Calculated properties

We ran r2SCAN with HSE06 band edges on Ni at the vanadium position in pucherite (BiVO4) (remark: further charges may be stable) and found that its (2+/1-) defect level above the top of the valence band is 1.06 eV, its (2+/1-) defect level below the bottom of the conduction band is 2.68 eV, its (1-/2-) defect level above the top of the valence band is 1.28 eV, its (1-/2-) defect level below the bottom of the conduction band is 2.45 eV, its (2-/3-) defect level above the top of the valence band is 1.98 eV and its (2-/3-) defect level below the bottom of the conduction band is 1.76 eV.
We ran DD-RSH-CAM on O at the P position in Ca5P8 in C2/m, #12 (on the 4i (0.28, 0, 0.74) site) and found that its (1+/1-) defect level above the top of the valence band is 1.53 eV and its (1+/1-) defect level below the bottom of the conduction band is 0.45 eV.
We ran r2SCAN with HSE06 band edges on a vacant O site in HfZrO4 in Cmmm, #65 (4j site at (0, 0.19, 0.5)) (remark: further charges may be stable) and found that its (2+/1+) defect level above the top of the valence band is 3.46 eV, its (2+/1+) defect level below the bottom of the conduction band is 1.83 eV, its (1+/0) defect level above the top of the valence band is 4.09 eV and its (1+/0) defect level below the bottom of the conduction band is 1.20 eV.
We ran r2SCAN+rVV10 with HSE06 band edges on Cu at an interstitial site in ZB InAs and found that its (1+/0) defect level above the top of the valence band is 0.42 eV and its (1+/0) defect level below the bottom of the conduction band is 0.00 eV.
When a vacant S site in KS2O3 in Cc, #9 (Wyckoff position 4a (0.38, 0.14, 0.84)) is calculated with DD-RSH-CAM (remark: further charges may be stable), the (0/1-) defect level above the top of the valence band is 5.48 eV, the (0/1-) defect level below the bottom of the conduction band is 1.94 eV, the (1-/2-) defect level above the top of the valence band is 5.48 eV and the (1-/2-) defect level below the bottom of the conduction band is 1.93 eV.
When a vacant Cu site in BaCu2SnS4 in P3_121, #152 is calculated with DD-RSH-CAM, the (0/1-) defect level above the top of the valence band is 0.77 eV and the (0/1-) defect level below the bottom of the conduction band is 1.44 eV.
We ran r2SCAN with HSE06 band edges on Pt vacancy in PtSi3As2 in P1 (site 1a at 0 0 0) and found that its (0/1-) defect level above the top of the valence band is 0.51 eV and its (0/1-) defect level below the bottom of the conduction band is 0.26 eV.
We ran r2SCAN with HSE06 band edges on S at the P position in Ag2P3 in C2/m, #12 (8j site at (0.17, 0.38, 0.68)) and found that its (1+/0) defect level above the top of the valence band is 0.90 eV, its (1+/0) defect level below the bottom of the conduction band is 0.12 eV, its (0/1-) defect level above the top of the valence band is 0.93 eV and its (0/1-) defect level below the bottom of the conduction band is 0.09 eV.
We ran HSE06 on a vacant Rb site in RbZn2(HPO4)(PO4) in P-1, #2 (remark: further charges may be stable) and found that its (0/1-) defect level above the top of the valence band is 0.66 eV and its (0/1-) defect level below the bottom of the conduction band is 5.30 eV.
When Fe at the Al position in Sr6Al7O16F in I-42d, #122 (atomic position 16e: 0.02, 0.73, 0.39) is calculated with HSE06, the (1+/0) defect level above the top of the valence band is 0.82 eV, the (1+/0) defect level below the bottom of the conduction band is 4.44 eV, the (0/1-) defect level above the top of the valence band is 4.40 eV and the (0/1-) defect level below the bottom of the conduction band is 0.86 eV.
We ran r2SCAN with HSE06 band edges on a vacant Cu site in AgCuO2 in C2/m, #12 and found that its (1+/1-) defect level above the top of the valence band is 0.41 eV and its (1+/1-) defect level below the bottom of the conduction band is 0.48 eV.
When a vacant O site in Sr(OH)2 in Pnma, #62 is calculated with DD-RSH-CAM (remark: further charges may be stable), the (2+/0) defect level above the top of the valence band is 5.09 eV and the (2+/0) defect level below the bottom of the conduction band is 3.47 eV.
We ran HSE06 on Te on As's site next to Te on As's site in zinc-blende AlAs in F-43m (remark: the host may rearrange around Te_As–Te_As(0)) and found that its (2+/0) defect level above the top of the valence band is 1.91 eV and its (2+/0) defect level below the bottom of the conduction band is 0.18 eV.
When a native O interstitial in CaTe2O5 in P2_1/c, #14 is calculated with HSE06, the (2+/0) defect level above the top of the valence band is 0.58 eV, the (2+/0) defect level below the bottom of the conduction band is 4.14 eV, the (0/2-) defect level above the top of the valence band is 2.65 eV and the (0/2-) defect level below the bottom of the conduction band is 2.06 eV.
When Ti at the Hf position neighboring Sc at the Hf position in monoclinic HfO2 is calculated with HSE06, the (0/1-) defect level above the top of the valence band is 0.52 eV, the (0/1-) defect level below the bottom of the conduction band is 5.16 eV, the (1-/2-) defect level above the top of the valence band is 4.03 eV, the (1-/2-) defect level below the bottom of the conduction band is 1.66 eV, the (2-/3-) defect level above the top of the valence band is 5.47 eV and the (2-/3-) defect level below the bottom of the conduction band is 0.22 eV.
We ran r2SCAN+rVV10 with HSE06 band edges on Y at the Cd position in CdSe in P6_3mc, #186 (Wyckoff position 2a (0, 0, 0)) and found that its (1+/0) defect level above the top of the valence band is 1.54 eV and its (1+/0) defect level below the bottom of the conduction band is 0.02 eV.
When O at the Br position in RbTi2Br9 in P2/c, #13 (2f position, fractional coordinates 0.5, 0.46, 0.25) is calculated with r2SCAN+rVV10 with HSE06 band edges, the (0/1-) defect level above the top of the valence band is 1.16 eV and the (0/1-) defect level below the bottom of the conduction band is 1.53 eV.
When C on N's site in SrSiN2 in P21/c (site 4e at 0.28 0.73 0.12) is calculated with HSE06, the (1+/0) defect level above the top of the valence band is 0.41 eV, the (1+/0) defect level below the bottom of the conduction band is 3.66 eV, the (0/1-) defect level above the top of the valence band is 1.41 eV and the (0/1-) defect level below the bottom of the conduction band is 2.66 eV.
When F at the Te position in rhombohedral Bi2Te3 (Wyckoff position 3a (0, 0, 0)) is calculated with DD-RSH-CAM (remark: further charges may be stable), the (1+/1-) defect level above the top of the valence band is 0.65 eV and the (1+/1-) defect level below the bottom of the conduction band is 0.07 eV.
When F at the Se position in Ag2Al2SeS3 in C2, #5 is calculated with HSE06, the (1+/1-) defect level above the top of the valence band is 2.28 eV and the (1+/1-) defect level below the bottom of the conduction band is 0.64 eV.
We ran r²SCAN on F at an interstitial site neighboring As at the N position in wurtzite GaN (remark: the host may rearrange around As_N–F_i(+1); As_N–F_i can rearrange into a lower defect; the host may rearrange around As_N–F_i(+3)) and found that its (3+/1+) defect level above the top of the valence band is 0.15 eV.
We ran HSE06 on Cd on K's site in K2CdO2 in Pbcn (remark: further charges may be stable) and found that its (1+/1-) defect level above the top of the valence band is 2.65 eV and its (1+/1-) defect level below the bottom of the conduction band is 0.08 eV.
We ran HSE06 on F at the O position in SrCa5O6 in C2/m, #12 (8j site at (0.24, 0.33, 0.75)) and found that its (1+/0) defect level above the top of the valence band is 5.16 eV and its (1+/0) defect level below the bottom of the conduction band is 0.03 eV.
We ran DD-RSH-CAM on a vacant Se site in β-GeSe2 in P2_1/c, #14 (atomic position 4e: 0.17, 0.02, 0.19) (remark: further charges may be stable) and found that its (2+/0) defect level above the top of the valence band is 0.69 eV, its (2+/0) defect level below the bottom of the conduction band is 2.56 eV, its (0/1-) defect level above the top of the valence band is 2.60 eV, its (0/1-) defect level below the bottom of the conduction band is 0.65 eV, its (1-/2-) defect level above the top of the valence band is 2.61 eV and its (1-/2-) defect level below the bottom of the conduction band is 0.63 eV.